Computed values

Compound & Symmetry & Case & Method & Result \\
\hline
LuCo$_{0.25}$Ni$_{0.75}$O$_{3}$ & Pnma, no. 62 & statistically disordered mixed crystal & r2SCAN+U & mean Ni–O NN distance 1.96 Å; mean Co–O NN distance 1.93 Å \\
Mg$_{0.75}$Zn$_{0.25}$GeO$_{3}$ & R$\bar{3}$, no. 148 & statistically disordered mixed crystal & r2SCAN & mean Zn–O NN distance 2.14 Å; mean Mg–O NN distance 2.10 Å \\
Hf$_{0.381}$Pt$_{0.619}$Se$_{2}$ & P$\bar{3}$m1, no. 164 & statistically disordered mixed crystal & r2SCAN+rVV10 & mean Pt–Se NN distance 2.53 Å; mean Hf–Se NN distance 2.67 Å \\
Bi$_{12}$Ge$_{0.667}$Sn$_{0.333}$O$_{20}$ & I23, no. 197 & statistically disordered mixed crystal & r2SCAN & mean Ge–O NN distance 1.77 Å; mean Sn–O NN distance 1.96 Å \\
BiAs$_{0.5}$V$_{0.5}$O$_{4}$ & I4$_{1}$/a, no. 88 & statistically disordered mixed crystal & r2SCAN & mean V–O NN distance 1.72 Å; mean As–O NN distance 1.70 Å \\
Co2FeAl0.5Si0.5 & Fm-3m & random alloy & r2SCAN & mean Co–Al NN distance 2.46 Å; mean Co–Si NN distance 2.42 Å \\
In$_{2}$Si$_{1.8}$Ge$_{0.2}$O$_{7}$ & C2/m, no. 12 & statistically disordered mixed crystal & r2SCAN & mean Si–O NN distance 1.63 Å; mean Ge–O NN distance 1.73 Å \\
Lu$_{2}$Ru$_{1.5}$Ti$_{0.5}$O$_{7}$ & Fd$\bar{3}$m, no. 227 & statistically disordered mixed crystal & r2SCAN & mean Ru–O NN distance 1.99 Å; mean Ti–O NN distance 1.96 Å \\
MgCr$_{0.25}$Mo$_{0.75}$O$_{4}$ & C2/m, no. 12 & statistically disordered mixed crystal & r2SCAN & mean Mo–O NN distance 1.77 Å; mean Cr–O NN distance 1.65 Å \\
Sr$_{4}$Hf$_{1.143}$Ti$_{1.857}$O$_{10}$ & I4/mmm, no. 139 & statistically disordered mixed crystal & r2SCAN & mean Hf–O NN distance 2.06 Å; mean Ti–O NN distance 1.97 Å \\
Ta0.75Y0.25B2 & P6/mmm & random alloy & r2SCAN & mean Ta–B NN distance 2.48 Å; mean Y–B NN distance 2.52 Å \\
Y$_{0.267}$Sc$_{0.733}$S & Fm$\bar{3}$m, no. 225 & statistically disordered mixed crystal & r2SCAN & mean Sc–S NN distance 2.63 Å; mean Y–S NN distance 2.71 Å \\
Ru$_{0.267}$Al$_{0.733}$P & F$\bar{4}$3m, no. 216 & statistically disordered mixed crystal & r2SCAN & mean Al–P NN distance 2.37 Å; mean Ru–P NN distance 2.27 Å \\
Ag$_{0.746}$Ir$_{0.254}$ & Fm$\bar{3}$m, no. 225 & statistically disordered mixed crystal & r2SCAN & average Ir–Ir nearest-neighbor distance 2.68 Å; mean Ir–Ag NN distance 2.89 Å; average Ag–Ag nearest-neighbor distance 2.86 Å \\
Nb3TeS3 & P63/m & random alloy & r2SCAN+rVV10 & mean Nb–Te NN distance 2.81 Å; mean Nb–S NN distance 2.56 Å \\
BP0.238As0.762O4 & I-4 & random alloy & r2SCAN & mean P–O NN distance 1.53 Å; mean As–O NN distance 1.68 Å \\
La$_{1.5}$Bi$_{0.5}$O$_{2}$Te & I4/mmm, no. 139 & statistically disordered mixed crystal & r2SCAN & mean Bi–O NN distance 2.30 Å; mean La–O NN distance 2.40 Å \\
Ti$_{2}$In$_{0.25}$Al$_{0.75}$N & P6$_{3}$/mmc, no. 194 & statistically disordered mixed crystal & r2SCAN & mean Ti–In NN distance 2.89 Å; mean Ti–Al NN distance 2.85 Å; average In–In nearest-neighbor distance 3.06 Å; mean In–Al NN distance 3.02 Å; average Al–Al nearest-neighbor distance 2.98 Å \\
Zn$_{0.25}$Cd$_{0.75}$GeP$_{2}$ & I$\bar{4}$2d, no. 122 & statistically disordered mixed crystal & r2SCAN & mean Cd–P NN distance 2.55 Å; mean Zn–P NN distance 2.41 Å \\
Hf$_{0.5}$Ti$_{0.5}$ & P6$_{3}$/mmc, no. 194 & statistically disordered mixed crystal & r2SCAN & average Ti–Ti nearest-neighbor distance 3.01 Å; mean Ti–Hf NN distance 3.04 Å; average Hf–Hf nearest-neighbor distance 3.08 Å \\
BeSe$_{0.108}$Te$_{0.892}$ & F$\bar{4}$3m, no. 216 & statistically disordered mixed crystal & r2SCAN & mean Be–Te NN distance 2.44 Å; mean Be–Se NN distance 2.30 Å \\
CuIn0.625B0.375S2 & I-42d & random alloy & r2SCAN & mean In–S NN distance 2.46 Å; mean B–S NN distance 1.99 Å \\
Ba$_{3}$V$_{0.2}$Nb$_{1.8}$O$_{8}$ & R$\bar{3}$m, no. 166 & statistically disordered mixed crystal & r2SCAN & mean V–O NN distance 1.72 Å; mean Nb–O NN distance 1.85 Å \\
Hf$_{0.75}$Ti$_{0.25}$P$_{2}$ & Pnma, no. 62 & statistically disordered mixed crystal & r2SCAN & mean Ti–P NN distance 2.64 Å; mean Hf–P NN distance 2.70 Å \\